Relaxed structures from a DFT study of one Cd atom on free-standing monolayer InSe with one Se vacancy in the upper face

They can include metastable forms and reference structures, such as a clean host or a free molecule. Learned potentials proposed many of the starting structures, and made any amorphous part.

A slab (CdIn32Se31), relaxed in r2SCAN+rVV10:
64
Lattice="16.0297 0 0 -8.0149 13.8821 0 0 0 19" pbc="T T F"
Se 16.025 -0.001 5.717
Se -2.006 3.494 5.909
Se 1.999 3.492 5.913
Se -0.003 6.961 5.924
Se -6.016 10.417 5.938
Se -2.001 10.414 5.922
Se 1.993 10.415 5.923
Se 6.008 10.419 5.938
Se -4.002 13.88 5.916
Se 3.991 13.879 5.914
Se 8.009 0.011 5.971
Se 6.008 3.477 5.961
Se 10.011 3.477 5.959
Se 4.009 6.947 5.971
Se 8.009 6.94 5.955
Se 12.015 6.946 5.964
In 1.94 1.131 7.107
In 14.078 1.133 7.104
In 5.988 1.159 7.228
In 10.032 1.159 7.226
In -0.005 4.645 7.19
In 3.992 4.621 7.226
In 8.01 4.632 7.24
In 12.029 4.621 7.222
In -2 8.111 7.214
In 1.992 8.112 7.216
In 6.017 8.117 7.23
In 10.006 8.113 7.224
In -4.002 11.57 7.196
In -0.004 11.563 7.215
In 3.994 11.57 7.198
In 8.012 11.655 7.156
In 1.682 1.005 9.916
In 14.332 1.004 9.911
In 5.939 1.159 10.015
In 10.078 1.159 10.014
In -0.005 4.633 9.975
In 3.972 4.584 10.013
In 8.01 4.628 10.03
In 12.05 4.583 10.01
In -2.004 8.111 10.002
In 1.996 8.112 10.004
In 9.986 8.142 10.009
In 6.04 8.152 10.016
In -4.019 11.578 9.98
In -0.004 11.568 10.002
In 4.011 11.579 9.981
In 8.008 11.958 9.975
Se 3.828 0.025 11.206
Se 12.188 0.027 11.205
Se 1.932 3.34 11.212
Se 14.087 3.339 11.209
Se 6.094 10.537 11.219
Se 9.927 10.528 11.209
Se 8.009 0.014 11.25
Se 5.992 3.467 11.299
Se 10.029 3.468 11.296
Se -0.004 6.935 11.278
Se 4.01 6.944 11.254
Se 12.014 6.94 11.253
Se 8.012 6.954 11.302
Se -2.022 10.429 11.282
Se 2.014 10.43 11.283
Cd 8.257 13.145 13.283

A slab (CdIn32Se31), relaxed in r2SCAN+rVV10:
64
Lattice="16.0297 0 0 -8.0149 13.8821 0 0 0 19" pbc="T T F"
Se 7.991 13.87 5.723
Se 1.98 3.475 5.915
Se 14.006 3.465 5.932
Se -0.023 6.939 5.929
Se -2.018 10.395 5.929
Se 1.975 10.396 5.926
Se 5.984 10.398 5.933
Se 10.003 10.398 5.933
Se -4.016 13.861 5.915
Se 3.981 13.867 5.933
Se 5.993 3.461 5.961
Se 9.995 3.463 5.962
Se 3.989 6.929 5.968
Se 7.996 6.927 5.962
Se 11.995 6.927 5.981
Se -0.021 13.874 5.968
In 1.929 1.115 7.11
In 14.069 1.108 7.138
In 7.993 11.632 7.139
In 5.974 1.142 7.226
In 10.01 1.145 7.227
In -0.02 4.626 7.2
In 3.975 4.604 7.226
In 7.994 4.617 7.243
In 12.011 4.6 7.236
In -2.016 8.092 7.223
In 1.974 8.093 7.218
In 5.996 8.098 7.228
In 9.988 8.103 7.236
In -0.021 11.547 7.218
In -4.02 11.553 7.2
In 3.976 11.551 7.202
In 1.685 0.974 9.916
In 14.334 0.973 9.952
In 5.93 1.144 10.013
In 10.051 1.147 10.013
In -0.02 4.611 9.985
In 3.955 4.566 10.013
In 7.994 4.616 10.033
In 12.032 4.562 10.023
In -2.019 8.09 10.01
In 1.977 8.091 10.006
In 6.018 8.133 10.014
In 9.965 8.14 10.023
In -4.033 11.561 9.985
In -0.02 11.551 10.006
In 3.993 11.561 9.986
In 8.009 11.929 9.952
Se 3.829 0.008 11.211
Se 12.155 0.012 11.21
Se 1.92 3.314 11.211
Se 14.072 3.32 11.225
Se 6.087 10.523 11.211
Se 9.91 10.529 11.226
Se 5.976 3.451 11.298
Se 10.007 3.451 11.305
Se -0.02 6.915 11.286
Se 3.992 6.924 11.256
Se 7.991 6.942 11.305
Se 11.994 6.926 11.258
Se -2.038 10.41 11.286
Se 1.997 10.409 11.286
Se -0.024 13.879 11.256
Cd 7.187 13.414 13.277

A slab (CdIn32Se31), relaxed in r2SCAN+rVV10:
64
Lattice="16.0297 0 0 -8.0149 13.8821 0 0 0 19" pbc="T T F"
Cd -0.002 2.47 5.42
Se 8.012 13.862 7.98
Se 8.012 0.005 8.239
Se 2.011 3.483 8.185
Se 6.013 3.473 8.231
Se 10.012 3.473 8.231
Se 14.015 3.483 8.183
Se 4.015 6.936 8.245
Se 8.013 6.935 8.235
Se 12.013 6.936 8.245
Se -0.002 6.952 8.183
Se -1.999 10.404 8.188
Se 1.995 10.405 8.189
Se 6.007 10.403 8.202
Se 10.018 10.403 8.202
Se -4.005 13.878 8.192
Se 4.001 13.877 8.19
In 1.933 1.119 9.389
In 14.091 1.119 9.389
In -0.003 4.639 9.449
In 8.012 11.631 9.413
In 5.992 1.157 9.497
In 10.034 1.156 9.495
In 4.003 4.614 9.509
In 8.013 4.625 9.515
In 12.023 4.614 9.507
In -1.996 8.101 9.483
In 1.994 8.101 9.482
In 6.018 8.109 9.506
In 10.009 8.109 9.505
In -4.001 11.56 9.46
In -0.002 11.556 9.479
In 3.997 11.561 9.461
In 1.696 0.983 12.205
In 14.336 0.981 12.205
In -0.001 4.624 12.234
In -4.013 11.569 12.242
In 4.011 11.569 12.244
In 8.014 11.899 12.221
In 5.954 1.157 12.284
In 10.076 1.157 12.282
In 3.986 4.579 12.293
In 8.015 4.623 12.305
In 12.044 4.577 12.291
In -1.998 8.1 12.271
In 1.998 8.1 12.27
In 6.04 8.142 12.291
In 9.989 8.142 12.291
In -0.001 11.559 12.267
Se 3.853 0.014 13.471
Se 8.015 0.004 13.518
Se 12.177 0.015 13.47
Se 1.939 3.335 13.471
Se 14.09 3.333 13.471
Se 0 6.922 13.545
Se 4.011 6.939 13.529
Se 12.019 6.938 13.528
Se -2.018 10.42 13.547
Se 2.016 10.419 13.546
Se 6.092 10.529 13.487
Se 9.937 10.529 13.487
Se 6.003 3.458 13.58
Se 10.027 3.458 13.579
Se 8.015 6.95 13.578

A slab (CdIn32Se31), relaxed in r2SCAN+rVV10:
64
Lattice="16.0297 0 0 -8.0149 13.8821 0 0 0 19" pbc="T T F"
Cd 7.998 11.325 5.369
Se -0.005 0.01 8.036
Se -0.004 6.955 8.248
Se -6.007 10.414 8.245
Se -1.999 10.412 8.25
Se 1.99 10.412 8.25
Se 5.995 10.414 8.246
Se 4.005 0.001 8.255
Se 8.01 0.011 8.299
Se 12.015 0 8.252
Se -2.008 3.479 8.252
Se 1.998 3.478 8.254
Se 6.008 3.477 8.284
Se 10.011 3.478 8.284
Se 4.008 6.943 8.298
Se 8.01 6.945 8.28
Se 12.014 6.944 8.298
In 8.009 11.651 9.448
In 1.932 1.123 9.461
In 14.086 1.125 9.461
In -0.006 4.642 9.518
In -1.997 8.108 9.543
In 1.99 8.108 9.542
In -3.999 11.566 9.522
In -0.004 11.563 9.543
In 3.989 11.568 9.525
In 5.989 1.162 9.554
In 10.032 1.161 9.552
In 3.993 4.618 9.554
In 8.01 4.635 9.562
In 12.027 4.619 9.552
In 6.014 8.116 9.556
In 10.007 8.117 9.554
In 1.706 0.988 12.272
In 14.322 0.986 12.271
In 5.953 1.164 12.341
In 10.072 1.163 12.338
In -0.003 4.629 12.3
In 3.978 4.584 12.34
In 12.047 4.583 12.338
In -2 8.108 12.33
In 1.994 8.108 12.33
In 6.04 8.151 12.342
In 9.984 8.151 12.34
In -4.012 11.579 12.304
In -0.005 11.566 12.33
In 4.003 11.579 12.307
In 8.011 11.927 12.263
In 8.012 4.636 12.353
Se 3.859 0.022 13.542
Se 12.166 0.023 13.54
Se 1.939 3.341 13.534
Se 14.085 3.339 13.533
Se 6.097 10.541 13.53
Se 9.926 10.541 13.53
Se 8.013 0.013 13.578
Se 5.999 3.471 13.626
Se 10.026 3.471 13.624
Se -0.003 6.929 13.606
Se 4.01 6.944 13.578
Se 12.013 6.943 13.577
Se 8.012 6.959 13.631
Se -2.02 10.424 13.61
Se 2.012 10.424 13.61

A slab (CdIn32Se31), relaxed in r2SCAN+rVV10:
64
Lattice="16.0297 0 0 -8.0149 13.8821 0 0 0 19" pbc="T T F"
Cd 5.887 12.662 5.427
Se 0.015 0.009 7.967
Se 4.015 0.002 8.195
Se 8.015 0.011 8.237
Se 12.006 0.004 8.18
Se -2.002 3.477 8.187
Se 2.008 3.479 8.194
Se 6.016 3.474 8.226
Se 10.013 3.473 8.225
Se 4.015 6.938 8.235
Se 8.014 6.935 8.223
Se 12.017 6.938 8.234
Se 0 6.951 8.181
Se -6.006 10.41 8.184
Se -1.996 10.409 8.182
Se 1.993 10.407 8.175
Se 6.005 10.397 8.176
In 1.946 1.125 9.4
In 14.095 1.116 9.382
In 3.997 11.562 9.442
In 8.013 11.647 9.38
In 5.998 1.159 9.497
In 10.03 1.162 9.503
In 0.001 4.64 9.456
In 4.002 4.617 9.495
In 8.016 4.629 9.509
In 12.03 4.613 9.491
In -1.994 8.105 9.474
In 1.995 8.104 9.472
In 6.021 8.106 9.499
In 10.009 8.113 9.49
In -3.998 11.564 9.456
In 0 11.56 9.474
In 1.721 1 12.21
In 14.339 0.967 12.198
In -0.001 4.625 12.239
In -4.014 11.572 12.238
In 4.008 11.57 12.227
In 8.002 11.924 12.195
In 5.958 1.16 12.282
In 10.071 1.163 12.287
In 3.983 4.583 12.28
In 8.018 4.629 12.299
In 12.051 4.576 12.277
In -1.998 8.104 12.262
In 1.996 8.102 12.261
In 6.04 8.14 12.284
In 9.987 8.149 12.276
In -0.002 11.563 12.262
Se 3.864 0.014 13.479
Se 8.013 0.004 13.522
Se 12.173 0.012 13.462
Se 1.943 3.346 13.479
Se 14.09 3.324 13.462
Se -0.002 6.927 13.541
Se 4.008 6.94 13.521
Se 12.016 6.939 13.511
Se -2.02 10.421 13.54
Se 2.016 10.421 13.536
Se 6.092 10.533 13.463
Se 9.921 10.541 13.462
Se 6.002 3.467 13.569
Se 10.033 3.469 13.573
Se 8.019 6.955 13.572

A slab (CdIn32Se31), relaxed in r2SCAN+rVV10:
64
Lattice="16.0297 0 0 -8.0149 13.8821 0 0 0 19" pbc="T T F"
Se -2.047 3.576 6.617
Se 2.043 3.576 6.617
Se -3.928 13.792 6.691
Se -0.002 13.817 6.735
Se 3.925 13.792 6.691
Se 6.014 3.446 6.818
Se 10.013 3.446 6.818
Se -0.002 6.927 6.827
Se 4.05 6.993 6.803
Se 11.976 6.993 6.804
Se 8.013 6.975 6.889
Se -2.037 10.39 6.871
Se 2.034 10.39 6.871
Se 6.036 10.449 6.932
Se 9.99 10.449 6.932
Se -0.002 0.198 7.653
In 6.041 1.089 8.036
In 9.985 1.089 8.035
In -0.002 4.548 7.99
In 4.001 4.666 8.035
In 12.026 4.666 8.035
In 2.442 1.425 8.098
In 13.584 1.425 8.098
In 8.013 4.617 8.086
In -2.015 8.063 8.104
In 2.012 8.063 8.104
In -0.002 11.544 8.092
In 6.002 8.105 8.182
In 10.023 8.105 8.182
In -4.005 11.6 8.175
In 4.002 11.6 8.175
In 8.013 11.477 8.309
In 8.014 13.71 10.438
In 6.066 1.074 10.831
In 9.961 1.074 10.831
In -0.002 4.443 10.795
In 3.977 4.558 10.828
In 12.05 4.558 10.828
In 2.39 1.098 10.877
In 13.637 1.098 10.877
In 8.013 4.599 10.86
In -2.001 7.998 10.882
In 1.997 7.998 10.881
In -0.002 11.505 10.875
In 5.956 8.038 10.979
In 10.07 8.038 10.979
In -4.012 11.508 10.978
In 4.008 11.508 10.979
Cd 8.013 10.951 11.097
Se 2.011 3.38 12.149
Se 6.002 3.405 12.078
Se 10.024 3.405 12.078
Se 14.015 3.38 12.15
Se -0.002 6.767 12.083
Se 3.969 6.821 12.187
Se 12.057 6.821 12.187
Se 8.013 6.884 12.186
Se -1.967 10.307 12.155
Se 1.963 10.307 12.155
Se -0.001 13.809 12.164
Se -3.812 13.798 12.301
Se 3.808 13.798 12.301
Se -5.868 10.275 12.383
Se 5.864 10.274 12.383

A slab (CdIn32Se31), relaxed in r2SCAN+rVV10:
64
Lattice="16.0297 0 0 -8.0149 13.8821 0 0 0 19" pbc="T T F"
Se 2.051 3.687 6.611
Se 0.111 0.219 6.739
Se -3.848 13.853 6.721
Se 6.054 3.516 6.899
Se 10.04 3.463 6.92
Se 13.983 3.462 6.886
Se -0.034 6.952 6.92
Se 3.999 7.004 6.903
Se -1.969 10.389 6.861
Se -5.956 10.465 6.871
Se 0.107 13.848 6.895
Se 7.981 6.987 6.974
Se 11.938 6.975 6.993
Se 2.012 10.369 6.953
Se 4.053 13.8 6.951
Se 6.11 10.463 7.582
In 2.239 1.395 7.873
In 6.09 1.154 8.088
In 0.024 4.581 8.078
In 3.989 4.654 8.112
In -3.916 11.61 8.144
In 14.087 1.15 8.206
In 10.091 1.151 8.196
In 8.06 4.642 8.203
In 12.028 4.629 8.217
In -2.031 8.109 8.195
In 1.974 8.061 8.235
In 9.955 8.202 8.25
In -0.008 11.543 8.187
In 8.568 12.064 8.288
In 5.96 7.926 8.373
In 3.827 11.609 8.384
Cd 6.703 11.061 10.158
In 2.285 1.089 10.628
In 6.144 1.153 10.868
In -0.026 4.426 10.866
In 3.917 4.485 10.907
In -4.047 11.59 10.948
In 14.107 0.731 11.012
In 10.074 1.124 10.987
In 12.03 4.549 11.004
In 8.06 4.65 10.991
In 1.881 7.954 11.029
In -2.09 8.053 10.971
In 9.857 8.281 11.044
In -0.127 11.501 10.979
In 8.496 12.929 11.14
In 5.805 7.815 11.157
In 3.66 11.465 11.196
Se 1.951 3.234 12.142
Se 14.05 3.202 12.141
Se 4.168 0.043 12.159
Se 6.016 3.457 12.157
Se -0.144 6.734 12.189
Se 11.891 6.952 12.198
Se 9.823 10.719 12.194
Se 0.044 13.831 12.219
Se 10.016 3.428 12.283
Se 7.987 6.929 12.35
Se 5.682 10.164 12.33
Se -2.119 10.357 12.264
Se 3.784 6.683 12.364
Se 1.713 10.23 12.389
Se 3.96 13.803 12.374

A slab (CdIn32Se31), relaxed in r2SCAN+rVV10:
64
Lattice="16.0297 0 0 -8.0149 13.8821 0 0 0 19" pbc="T T F"
Se -1.992 3.528 6.729
Se 1.989 3.528 6.729
Se -5.957 10.395 6.729
Se 5.954 10.395 6.729
Se -3.967 13.843 6.729
Se 3.963 13.843 6.729
Se 5.996 3.463 6.817
Se 10.031 3.463 6.817
Se -3.997 6.949 6.768
Se 3.993 6.949 6.768
Se 8.013 6.958 6.817
Se -0.002 13.868 6.768
Se -0.002 6.927 6.853
Se -2.018 10.42 6.853
Se 2.015 10.42 6.853
Se -0.002 0 7.554
In 6.018 1.125 8.058
In 10.009 1.125 8.058
In -0.002 4.591 8.102
In 8.013 4.628 8.063
In 3.982 4.651 8.058
In 12.044 4.651 8.058
In -2.016 8.092 8.093
In 2.013 8.092 8.093
In 5.977 8.107 8.058
In 10.049 8.108 8.058
In -4.041 11.587 8.102
In -0.002 11.581 8.093
In 4.037 11.587 8.102
In 2.29 1.324 8.151
In 13.736 1.324 8.151
In 8.013 11.236 8.151
Cd 16.028 0 10.521
In 8.013 4.628 10.839
In 6.035 1.137 10.851
In 9.991 1.137 10.851
In -0.002 4.581 10.909
In 4.001 4.66 10.851
In 12.025 4.66 10.851
In -2.016 8.092 10.873
In 2.013 8.092 10.873
In 5.979 8.086 10.851
In 10.047 8.086 10.851
In -4.05 11.592 10.909
In -0.002 11.582 10.873
In 4.046 11.592 10.909
In 2.314 1.338 10.964
In 13.712 1.338 10.964
In 8.013 11.208 10.965
Se 6.006 3.469 12.099
Se 10.02 3.469 12.099
Se -0.002 6.936 12.126
Se 8.013 6.946 12.099
Se -2.01 10.415 12.126
Se 2.007 10.415 12.126
Se 8.013 0.002 12.166
Se 4.007 6.941 12.166
Se 12.019 6.941 12.166
Se -2.048 3.583 12.272
Se 2.045 3.583 12.272
Se -5.937 10.319 12.272
Se 5.934 10.319 12.272
Se -3.89 13.864 12.271
Se 3.887 13.864 12.271

A slab (CdIn32Se31), relaxed in r2SCAN+rVV10:
64
Lattice="16.0297 0 0 -8.0149 13.8821 0 0 0 19" pbc="T T F"
Se -2.052 3.586 6.654
Se 2.048 3.587 6.653
Se -3.929 13.796 6.726
Se 3.927 13.796 6.726
Se 4.04 6.977 6.827
Se 11.987 6.977 6.827
Se -0.001 13.809 6.782
Se 6.011 3.436 6.863
Se 10.015 3.436 6.864
Se -0.002 6.922 6.865
Se 8.013 6.953 6.895
Se -5.98 10.415 6.901
Se -2.018 10.392 6.908
Se 2.015 10.392 6.908
Se 5.977 10.415 6.901
Se -0.001 0.277 7.737
In -0.002 4.544 8.028
In 6.04 1.079 8.078
In 9.987 1.079 8.079
In 2.461 1.444 8.137
In 13.567 1.444 8.138
In 8.013 4.613 8.118
In 4.003 4.669 8.074
In 12.024 4.669 8.074
In -2.018 8.063 8.129
In 2.014 8.063 8.129
In -0.002 11.54 8.147
Cd 8.013 11.522 8.106
In 6.007 8.12 8.158
In 10.02 8.12 8.158
In -4.022 11.582 8.175
In 4.018 11.582 8.175
In 8.014 13.806 10.435
In -0.002 4.448 10.835
In 2.412 1.13 10.917
In 6.067 1.065 10.875
In 9.96 1.065 10.875
In 13.616 1.13 10.919
In 3.982 4.566 10.866
In 8.013 4.579 10.893
In 12.044 4.566 10.866
In -2.003 8.001 10.907
In 2 8.001 10.907
In -0.002 11.506 10.931
In 5.972 7.994 10.952
In 10.054 7.995 10.952
In 8.012 11.039 10.972
In -4.004 11.521 10.978
In 4 11.521 10.979
Se 5.999 3.4 12.12
Se 10.027 3.4 12.12
Se -0.002 6.779 12.116
Se 2.018 3.404 12.202
Se 14.009 3.405 12.203
Se 3.986 6.843 12.216
Se 12.04 6.843 12.216
Se 8.013 6.873 12.209
Se -1.99 10.306 12.194
Se 1.986 10.306 12.194
Se -0.001 13.809 12.222
Se 5.937 10.282 12.347
Se 10.089 10.283 12.346
Se -3.817 13.786 12.343
Se 3.814 13.785 12.344

A slab (CdIn32Se31), relaxed in r2SCAN+rVV10:
64
Lattice="16.0297 0 0 -8.0149 13.8821 0 0 0 19" pbc="T T F"
Se -0.002 0.005 5.72
Se 4.011 -0.001 5.929
Se 12.016 -0.001 5.928
Se -2.005 3.479 5.928
Se 2.001 3.479 5.928
Se -0.002 6.952 5.922
Se -5.999 10.408 5.912
Se -1.996 10.41 5.925
Se 1.993 10.41 5.926
Se 5.995 10.408 5.912
Se 8.013 0.009 5.978
Se 6.013 3.473 5.96
Se 10.013 3.473 5.96
Se 4.008 6.942 5.966
Se 8.013 6.94 5.959
Se 12.018 6.942 5.966
In 1.937 1.122 7.134
In 14.089 1.122 7.134
In 8.013 11.634 7.108
In 5.991 1.159 7.233
In 10.035 1.158 7.233
In -0.002 4.641 7.197
In 3.998 4.619 7.225
In 8.013 4.63 7.241
In 12.028 4.619 7.225
In -1.995 8.105 7.216
In 1.992 8.105 7.215
In 6.014 8.116 7.224
In 10.012 8.116 7.224
In -4.001 11.565 7.195
In -0.002 11.56 7.219
In 3.997 11.565 7.196
In 1.69 0.963 9.947
In 14.337 0.961 9.947
In 8.013 11.918 9.915
In 5.947 1.16 10.02
In 10.079 1.16 10.02
In -0.002 4.622 9.981
In 3.98 4.582 10.011
In 8.013 4.63 10.03
In 12.047 4.582 10.011
In -1.999 8.103 10.004
In 1.995 8.103 10.003
In 6.038 8.154 10.011
In 9.988 8.154 10.011
In -4.015 11.573 9.979
In -0.002 11.564 10.006
In 4.011 11.573 9.98
Se 3.851 0.014 11.222
Se 12.175 0.014 11.222
Se 1.943 3.328 11.208
Se 14.083 3.327 11.207
Se 6.103 10.542 11.207
Se 9.922 10.542 11.207
Se 8.013 0.011 11.255
Se 5.997 3.469 11.302
Se 10.029 3.469 11.302
Se -0.002 6.925 11.283
Se 4.013 6.942 11.253
Se 12.012 6.941 11.253
Se 8.013 6.96 11.296
Se -2.021 10.421 11.282
Se 2.016 10.421 11.282
Cd 0 0.897 13.28

A slab (CdIn32Se31), relaxed in r2SCAN+rVV10:
64
Lattice="16.0297 0 0 -8.0149 13.8821 0 0 0 19" pbc="T T F"
Se 16.024 0.003 5.72
Se -2.007 3.475 5.933
Se 1.998 3.48 5.924
Se -0.003 6.95 5.922
Se -6 10.406 5.91
Se -1.996 10.408 5.925
Se 1.993 10.408 5.925
Se 5.993 10.406 5.913
Se -4.002 13.877 5.923
Se 4.002 13.881 5.933
Se 8.013 0.007 5.976
Se 6.01 3.471 5.96
Se 10.01 3.471 5.957
Se 4.007 6.939 5.968
Se 8.011 6.938 5.958
Se 12.017 6.941 5.964
In 1.938 1.121 7.123
In 14.09 1.12 7.143
In 8.012 11.631 7.108
In 5.991 1.156 7.231
In 10.034 1.158 7.232
In -0.003 4.64 7.197
In 3.994 4.616 7.227
In 8.011 4.628 7.239
In 12.024 4.618 7.223
In -1.998 8.103 7.214
In 1.991 8.104 7.215
In 6.013 8.115 7.224
In 10.01 8.115 7.221
In -4.002 11.563 7.194
In -0.002 11.558 7.218
In 3.996 11.563 7.198
In 1.696 0.961 9.935
In 8.018 11.919 9.915
In 14.342 0.961 9.959
In 5.948 1.157 10.018
In 10.078 1.16 10.019
In -0.004 4.62 9.981
In 3.973 4.576 10.013
In 8.009 4.629 10.029
In 12.041 4.584 10.008
In -2 8.101 10.003
In 1.994 8.101 10.003
In 6.036 8.153 10.012
In 9.986 8.153 10.009
In -4.015 11.57 9.978
In -0.001 11.562 10.005
In 4.011 11.572 9.982
Se 3.851 0.012 11.219
Se 12.172 0.014 11.223
Se 1.936 3.319 11.209
Se 14.076 3.333 11.207
Se 6.106 10.543 11.206
Se 9.924 10.539 11.208
Se 8.013 0.009 11.255
Se 5.995 3.466 11.301
Se 10.025 3.469 11.301
Se -0.003 6.924 11.283
Se 4.011 6.938 11.252
Se 12.01 6.942 11.252
Se 8.011 6.958 11.295
Se -2.02 10.419 11.28
Se 2.016 10.419 11.283
Cd -0.166 0.853 13.28

A slab (CdIn32Se31), relaxed in r2SCAN+rVV10:
64
Lattice="16.0297 0 0 -8.0149 13.8821 0 0 0 19" pbc="T T F"
Se 2.069 3.653 6.405
Se 0.139 0.116 6.496
Se -3.842 13.856 6.469
Se 6.074 3.517 6.649
Se -5.987 10.441 6.632
Se -1.988 10.398 6.644
Se 0.104 13.876 6.627
Se 10.049 3.486 6.701
Se 14.026 3.454 6.686
Se 12.011 6.94 6.722
Se 0.003 6.954 6.653
Se 2.034 10.407 6.733
Se 4.079 7.036 6.767
Se 8 7.006 6.767
Se 6.033 10.46 6.782
Se 4.07 13.815 6.796
In 2.235 1.334 7.683
In 6.082 1.159 7.848
In 14.193 1.111 7.88
In 0.073 4.605 7.852
In 4.019 4.644 7.881
In -1.988 8.104 7.947
In -3.985 11.622 7.887
In -0.008 11.577 7.923
In 8.08 11.712 7.896
In 10.066 1.167 7.955
In 12.051 4.626 7.992
In 8.047 4.661 7.978
In 1.986 8.085 7.983
In 10.034 8.174 7.977
In 6.048 8.181 8.107
In 4.013 11.514 8.094
In 8.685 12.637 10.439
In 2.212 1.066 10.452
In 6.114 1.178 10.636
In 0.016 4.479 10.644
In 14.085 0.911 10.689
In 9.981 1.164 10.733
In 3.963 4.519 10.666
In -2.028 8.047 10.729
In -0.126 11.549 10.704
In -3.988 11.603 10.693
In 12.039 4.573 10.778
In 8.043 4.686 10.765
In 1.905 7.983 10.763
In 9.966 8.243 10.761
In 5.962 8.124 10.908
In 3.757 11.352 10.882
Se 4.158 0.046 11.937
Se 1.982 3.265 11.909
Se 14.078 3.257 11.945
Se 6.027 3.471 11.949
Se -6.143 10.654 11.91
Se 10.017 3.454 12.049
Se -0.081 6.763 11.988
Se 3.922 6.798 11.993
Se 11.969 6.944 11.991
Se -2.083 10.362 12.007
Se 3.942 13.794 12.016
Se 0.012 13.852 12.006
Se 8.038 6.991 12.081
Se 1.712 10.281 12.077
Cd 6.603 12.282 12.156
Se 5.378 10.086 12.595

A slab (CdIn32Se31), relaxed in r2SCAN+rVV10:
64
Lattice="16.0297 0 0 -8.0149 13.8821 0 0 0 19" pbc="T T F"
Se 0.241 0.086 6.346
Se -3.74 13.762 6.469
Se 2.044 3.645 6.567
Se 14.012 3.446 6.779
Se 6.04 3.456 6.78
Se 0.016 6.918 6.829
Se 8.006 6.922 6.83
Se 12.033 6.862 6.837
Se 4.056 6.987 6.795
Se -5.963 10.345 6.804
Se -1.923 10.338 6.772
Se 10.036 3.409 6.899
Se 2.066 10.415 6.914
Se 5.964 10.431 6.946
Se 0.152 13.841 6.862
Se 4.093 13.856 6.921
In 2.284 1.215 7.58
Cd 8.076 11.767 7.795
In 14.32 1.074 7.883
In -3.95 11.56 7.932
In 6.064 1.097 7.976
In 0.023 4.56 8.016
In 4.014 4.646 8
In 8.012 4.609 8.1
In 12.051 4.57 8.14
In -2 8.056 8.086
In 2.032 8.063 8.096
In 6.033 8.109 8.131
In 10.031 8.065 8.076
In 0.014 11.521 8.117
In 10.117 1.119 8.208
In 4.031 11.586 8.257
In 15.707 0.247 10.166
In 2.25 1.228 10.369
In 7.892 11.353 10.717
In -4.036 11.543 10.72
In 5.933 1.099 10.76
In -0.072 4.464 10.814
In 3.963 4.606 10.788
In 7.957 4.593 10.883
In 11.956 4.566 10.927
In -2.052 8.027 10.868
In 1.945 7.997 10.874
In 5.955 8.029 10.918
In 9.973 8.004 10.854
In -0.079 11.492 10.897
In 9.908 1.101 10.998
In 3.887 11.53 11.058
In 13.743 0.88 11.916
Se 1.988 3.314 11.983
Se 9.951 10.41 12.007
Se -4.131 13.85 11.991
Se 5.931 3.399 12.073
Se -0.061 6.795 12.099
Se -2.12 10.356 12.122
Se -0.17 13.824 12.148
Se 9.939 3.444 12.212
Se 3.954 6.862 12.172
Se 7.977 6.896 12.188
Se 11.969 6.9 12.171
Se 1.874 10.273 12.211
Se 5.979 10.368 12.228
Se 13.948 3.499 12.304
Se 3.514 13.663 12.654

A slab (CdIn32Se31), relaxed in r2SCAN+rVV10:
64
Lattice="16.0297 0 0 -8.0149 13.8821 0 0 0 19" pbc="T T F"
Se -0.018 0.173 5.894
Se -5.915 10.34 6.117
Se 5.879 10.339 6.117
Se 3.986 0.008 6.272
Se 7.997 0.013 6.344
Se 12.008 0.007 6.274
Se 1.993 3.503 6.28
Se 5.994 3.464 6.32
Se 10.001 3.464 6.32
Se 14.001 3.503 6.28
Se 3.981 6.92 6.318
Se 7.997 6.914 6.299
Se 12.014 6.92 6.318
Se -0.018 6.962 6.267
Se -1.991 10.416 6.271
Se 1.956 10.416 6.272
Cd 7.997 11.664 6.962
In 1.877 1.119 7.442
In 14.117 1.118 7.442
In -0.018 4.651 7.541
In 5.996 8.14 7.507
In 9.999 8.14 7.507
In -4.046 11.547 7.479
In 4.011 11.546 7.481
In 5.962 1.149 7.589
In 10.032 1.15 7.589
In 3.98 4.612 7.587
In 7.997 4.613 7.594
In 12.014 4.612 7.587
In -2.012 8.111 7.553
In 1.976 8.111 7.553
In -0.018 11.563 7.579
In 7.994 11.692 9.761
In 1.594 0.998 10.262
In 14.399 0.999 10.263
In -0.018 4.652 10.325
In -2.018 8.117 10.341
In 1.981 8.117 10.341
In 6.023 8.077 10.302
In 9.971 8.076 10.302
In -4.026 11.599 10.268
In 3.991 11.599 10.27
In 5.919 1.152 10.378
In 10.075 1.152 10.378
In 3.96 4.573 10.368
In 7.997 4.583 10.384
In 12.034 4.574 10.368
In -0.018 11.572 10.363
Se 6.141 10.538 11.444
Se 9.852 10.539 11.438
Se 3.776 0.016 11.53
Se 12.218 0.016 11.53
Se 7.997 0.014 11.617
Se 1.92 3.35 11.552
Se 14.074 3.35 11.552
Se 4 6.948 11.597
Se 7.997 6.934 11.629
Se 11.994 6.948 11.598
Se -0.018 6.957 11.633
Se -2.062 10.44 11.62
Se 2.026 10.44 11.619
Se 5.974 3.455 11.671
Se 10.021 3.455 11.671
In 7.997 12.28 13.106
